Calculated properties

2H-AlN, complex of carbon on the nitrogen site and sulfur on the nitrogen site, charge +1, spin 1/2, about Cs symmetry, nucleus: N with 4 Al at 1.87 to 1.90 Å, 3.07 Å from the atom with the most spin, mean of 2 alike by HSE06 hybrid DFT => principal component of A(¹⁴N) with the smallest absolute value 2.88 MHz, nitrogen-14 hyperfine interaction tensor eigenvalue with the middle absolute value 2.91 MHz, largest-magnitude principal component of the nitrogen-14 hyperfine interaction 9.86 MHz, core polarisation term of the ¹⁴N isotropic HFCC -2.14 MHz
hexagonal GaN, complex of iron on the gallium site and lithium on the gallium site, charge +1, spin 3, about Cs symmetry, nucleus: N with 1 Fe at 1.84 Å, 2 Ga at 1.96 Å and 1 Li at 2.04 Å, 1.84 Å from the atom with the most spin by HSE06 hybrid DFT (remark: may be spin-contaminated) => principal component of A(¹⁴N) with the smallest absolute value 4.55 MHz, nitrogen-14 hyperfine interaction tensor eigenvalue with the middle absolute value -5.54 MHz, largest-magnitude principal component of the nitrogen-14 hyperfine interaction 6.13 MHz, core polarisation term of the ¹⁴N isotropic HFCC 1.99 MHz